We ran HSE06 + one-dimensional multiphonon theory on a substitutional arsenic impurity at the oxygen site (AsO) in sapphire (aluminium oxide) (total spin moment of 0 μB in the +3 charge state and 1 μB in the +2 charge state, with a metastable structure in the +3 charge state) (remark: it has rearranged away from the named sites; one charge is never the lowest (negative U); from an extrapolated curve; other routes probably dominate; such values missed their lab check badly, and real capture can be far faster) and found that its electron-capture cross section of the +3 charge state at 300 K, direct multiphonon process is 3e-24 cm², its electron-capture cross section of the +3 charge state at 450 K, direct multiphonon process is 2.4e-23 cm², its electron capture coefficient C_n at 300 K by direct multiphonon capture, initial charge state +3 is 5.6e-17 cm³/s and its activation energy of the electron capture cross-section near 300 K, charge state +3 is 0.10 eV.

We ran HISS + one-dimensional multiphonon theory with HSE06 coupling on a nitrogen–carbon defect pair (N_{Si}–C_{i}) in Si (elemental silicon) (overall spin moment 1 μB when the defect charge is 0, 0 μB when it is -1) (remark: such values missed their lab check badly, and real capture can be far faster) and found that its electron-capture cross section of the 0 charge state at 300 K, direct multiphonon process is 1.7e-14 cm².

We ran DD-r2SCAN + one-dimensional multiphonon theory with HSE06 coupling on Sn on Ga's site next to Zn on Ga's site in InGaZnO4 in P2/m (with its cations ordered, net spin 1 μB at charge +1 and 0 μB at charge 0) (remark: from an extrapolated curve; near or past the s-wave limit, so it only shows fast capture; such values missed their lab check badly, and real capture can be far faster) and found that its hole capture cross-section σ_p at 300 K via direct multiphonon emission, defect charge q = 0 before capture is 5.7e-14 cm².

When a substitutional gold impurity at the zirconium site (AuZr) in baddeleyite (zirconium oxide) (overall spin moment 1 μB when the defect charge is -4, 0 μB when it is -5) is calculated with HSE06 + one-dimensional multiphonon theory (remark: it has rearranged away from the named sites; one charge is never the lowest (negative U); an unsure charge correction; other routes probably dominate; the repulsion is overstated; such values missed their lab check badly, and real capture can be far faster), the electron-capture cross section of the -4 charge state at 300 K, direct multiphonon process is 1.3e-22 cm², the electron-capture cross section of the -4 charge state at 150 K, direct multiphonon process is 1.7e-24 cm², the electron-capture cross section of the -4 charge state at 450 K, direct multiphonon process is 9.1e-22 cm², the electron capture coefficient C_n at 300 K by direct multiphonon capture, initial charge state -4 is 8.5e-16 cm³/s and the activation energy of the electron capture cross-section near 300 K, charge state -4 is 0.14 eV.

We ran HISS + one-dimensional multiphonon theory with HSE06 coupling on Al on C's site in 4H-SiC in P63mc (on the quasi-cubic site of C, net spin 0 μB at charge +5 and 1 μB at charge +4) (remark: it has rearranged away from the named sites; an unsure charge correction; the repulsion is overstated; such values missed their lab check badly, and real capture can be far faster) and found that its hole capture cross-section σ_p at 300 K via direct multiphonon emission, defect charge q = +4 before capture is 1.1e-23 cm².

When Te on O's site in bixbyite In2O3 in Ia-3 (net spin 0 μB at charge +4 and 1 μB at charge +3) is calculated with HSE06 + one-dimensional multiphonon theory (remark: it has rearranged away from the named sites; one charge is never the lowest (negative U); from an extrapolated curve; such values missed their lab check badly, and real capture can be far faster), the electron-capture cross section of the +4 charge state at 300 K, direct multiphonon process is 5.5e-14 cm², the electron-capture cross section of the +4 charge state at 150 K, direct multiphonon process is 3.5e-14 cm², the electron-capture cross section of the +4 charge state at 450 K, direct multiphonon process is 5.9e-14 cm², the electron capture coefficient C_n at 300 K by direct multiphonon capture, initial charge state +4 is 1.4e-06 cm³/s and the activation energy of the electron capture cross-section near 300 K, charge state +4 is 0.01 eV.